Calculated properties

Task: estimate the transition-state theory on optB88-vdW//r2SCAN+rVV10 result for the reaction O-H* + Hf(NMe2)4 → O-Hf(NMe2)3* + HNMe2 (Hf(NMe2)4 = tetrakis(dimethylamido)hafnium) at a full inhibitor layer of (3-aminopropyl)triethoxysilane (bound by APTES + H* → SiC7H18NO2* + C2H6O; 1.4 per nm²) on a-SiO2 slab with 4.1 surface OH per nm² (at a gas pressure of 10 Pa, in a 1.45 nm² simulation cell) (remark: not checked against measurements; from a constrained structure, not a true saddle; one patch of a glass that a learned potential made; the slab has a lower form; with estimated vibrations).
Answer: Arrhenius activation energy of the surface reaction starting from the adsorbed state at 250 °C 0.39 eV, log10 k_fwd (k_fwd in s⁻¹, adsorbed reactant) at 250 °C 8.9, log10(k_rev/s⁻¹) at 250 °C 9.9 and log10 of the reaction probability at 250 °C -2.0

Task: estimate the transition-state theory on ωB97M-V//r2SCAN+rVV10 result for the reaction N-H* + HfCp(OMe)3 → N-Hf(C5H5)(OMe)2* + MeOH (HfCp(OMe)3 = (cyclopentadienyl)trimethoxohafnium) at a full inhibitor layer of acetylacetone (enol) (bound by Hacac + NH2* → C5H7O2* + NH3; 3.4 per nm²), less one molecule per cell, on amorphous Si3N4 with surface densities of 4.3 NH2 and 4.3 NH per nm² (at a gas pressure of 10 Pa, in a 1.16 nm² simulation cell) (remark: not checked against measurements; its edge-sharing tetrahedra may be unusually reactive; one patch of a glass that a learned potential made; the slab has a lower form; with estimated vibrations).
Answer: Arrhenius activation energy of the surface reaction starting from the adsorbed state at 250 °C 1.64 eV, log10 k_fwd (k_fwd in s⁻¹, adsorbed reactant) at 250 °C -2.7, log10(k_rev/s⁻¹) at 250 °C 7.3 and log10 of the reaction probability at 250 °C -18.0